First-principles data

We ran DFT (r2SCAN) on Ge on Y's site next to interstitial H in cubic Y2O3 (space group Ia-3) (charge +2, on the Y site with 6 O at 2.25 to 2.33 Å) and found that its q_Bader(O) for one atom 1.1 Å from the defect center is -1.42 e, its q_Bader(O) for one atom 2.1 Å from the defect center is -1.38 e, its q_Bader(O) for one atom 2.3 Å from the defect center is -1.38 e, its q_Bader(O) for one atom 2.4 Å from the defect center is -1.41 e, its q_Bader(Y) for one atom 2.4 Å from the defect center is 2.20 e and its q_Bader(Y) for one atom 2.5 Å from the defect center is 2.22 e.

We ran r2SCAN on r2SCAN+rVV10 geometries on a surface O atom (bonded to H and 2 Zn; donating an H bond to O; 0.2 Å above the adsorbate-free surface's top heavy atom) beside intact adsorbed H2S on hydroxylated wurtzite ZnO(0001) with a bridging OH density of 5.6 × 10¹⁴ cm⁻² (surface coverage 0.92 nm⁻²) (remark: the slab has an unscreened polarization field; at best metastable, as a reacted form is lower; a bond of the surface opens) and found that its ground-state QTAIM charge of O is -1.32 e and its Bader charge on core-ionised O, counting the hole's positive charge is -0.83 e.

When W_i in monoclinic hafnium oxide (space group P21/c, No. 14) (net charge 0 e) is calculated with DFT (r2SCAN) (remark: the ground state's spin is unsure), the q_Bader(O) averaged over 2 atoms 2.1 Å from the defect center is -1.27 e, the q_Bader(O) averaged over 3 atoms 2.2 Å from the defect center is -1.32 e, the q_Bader(O) for one atom 2.3 Å from the defect center is -1.32 e, the q_Bader(Hf) averaged over 2 atoms 2.6 Å from the defect center is 2.38 e, the Bader charge on a single Hf atom at 2.8 Å from the defect centre, the lower of 2 distinct values there is 2.45 e and the q_Bader(Hf) for one atom 2.8 Å from the defect center (higher of 2 distinct values at this distance) is 2.52 e.

We ran r2SCAN on r2SCAN+rVV10 geometries on a surface O atom (bonded to 2 H and Al; accepting an H bond from O, donating an H bond to O; 0.1 Å above the adsorbate-free surface's top heavy atom) beside reacted HCl (split into Cl (on Al) and H (on O)) on α-Al2O3 with a hydroxylated (1-102) facet carrying terminal OH at 4.1 nm⁻² and bridged OH at 4.1 nm⁻² (surface coverage 0.82 nm⁻²) (remark: other products may be lower) and found that its ground-state QTAIM charge of O is -1.45 e and its Bader charge on core-ionised O, counting the hole's positive charge is -0.87 e.

When a surface O atom (bonded to 2 Zr, and to O of the adsorbate; 0.3 Å below the adsorbate-free surface's top heavy atom) beside adsorbed atomic O on surface-hydroxylated m-ZrO2(-111) (4.5 OH_br/nm²) (surface coverage 0.75 nm⁻²) is calculated with r2SCAN on r2SCAN+rVV10 geometries (remark: a bond of the surface opens), the ground-state QTAIM charge of O is -0.67 e.

We ran r2SCAN on r2SCAN+rVV10 geometries on a surface O atom (bonded to H and 3 La; 0.5 Å above the adsorbate-free surface's top heavy atom) beside reacted EtSH (split into C2H5S (on La) and H (on O)) on adsorbate-free hexagonal La2O3(0001) (surface coverage 0.83 nm⁻²) (remark: other products may be lower; a little less sure, as it converged slowly) and found that its Bader charge on core-ionised O, counting the hole's positive charge is -0.86 e.

When a nearest-neighbor Sr_Hf–Al_Hf pair in ordered Hf0.5Zr0.5O2 (space group Pc, No. 7) (polar o-phase, (001) planes stacked Hf/Zr/Hf/Zr, q = -3) is calculated with DFT (r2SCAN), the q_Bader(O) averaged over 2 atoms 4.1 Å from the defect center is -1.33 e and the q_Bader(Zr) for one atom 4.9 Å from the defect center is 2.65 e.

When Pt_Ti in rutile (titanium dioxide) (net charge -2 e) is calculated with DFT (r2SCAN) (remark: the ground state's spin is unsure), the q_Bader(O) averaged over 4 atoms 2.0 Å from the defect center is -1.06 e, the q_Bader(O) averaged over 2 atoms 2.1 Å from the defect center is -1.06 e, the q_Bader(Ti) averaged over 2 atoms 3.0 Å from the defect center is 2.32 e, the q_Bader(O) averaged over 4 atoms 3.5 Å from the defect center is -1.18 e and the q_Bader(Ti) averaged over 4 atoms 3.6 Å from the defect center is 2.27 e.

We ran r2SCAN on r2SCAN+rVV10 geometries on an O atom (in C4H12NO3Si; bonded to 2 O) of the adsorbed product of the step O-SiH2(NEt2)* + O3 → O-SiH(NEt2)(OOOH)* (earlier: SiH2(NEt2)2 binds at O-H and loses NEt2 as HNEt2) on α-cristobalite SiO2(101) with 4.9 single silanols per nm² (coverage 0.61 per nm²) (remark: the product may have lower forms) and found that its ground-state QTAIM charge of O is -0.04 e.

When a surface O atom (bonded to Ga, and to Zr of the adsorbate; 0.1 Å above the adsorbate-free surface's top heavy atom) beside the adsorbed product of the step O-H* + O-Zr(NEtMe)3* → (O)2Zr(NEtMe)2* + HNEtMe (earlier: Zr(NEtMe)4 binds at O-H and loses NEtMe as HNEtMe) on amorphous InGaZnO4 with a surface OH density of 6.9 nm⁻² (surface coverage 0.86 nm⁻²) is calculated with r2SCAN on r2SCAN+rVV10 geometries (remark: one small patch, and a learned potential made the glass; the surface is metastable, as it has a lower form; the product may have lower forms), the ground-state QTAIM charge of O is -1.26 e and the Bader charge on core-ionised O, counting the hole's positive charge is -0.75 e.

When a nearest-neighbor P_Si–P_Si pair in zircon-type hafnium silicate (charge 0, atom: O with 1 P at 1.55 Å and 2 Hf at 2.22 to 2.34 Å, 1.5 Å from the defect) is calculated with DFT (r2SCAN), the O Bader charge q (ground state) is -1.49 e and the defect-induced change in the Bader charge on oxygen is -0.01 e.

When a nearest-neighbor Vac_Zr–P_Si pair in zircon-type ZrSiO4 (net charge -3 e) is calculated with DFT (r2SCAN), the q_Bader(O) averaged over 2 atoms 1.4 Å from the defect center is -1.47 e, the q_Bader(O) averaged over 2 atoms 2.5 Å from the defect center is -1.44 e, the q_Bader(O) averaged over 2 atoms 2.8 Å from the defect center is -1.48 e, the q_Bader(O) averaged over 2 atoms 2.9 Å from the defect center is -1.43 e, the q_Bader(O) averaged over 2 atoms 3.9 Å from the defect center is -1.45 e and the q_Bader(Zr) averaged over 2 atoms 4.3 Å from the defect center is 2.73 e.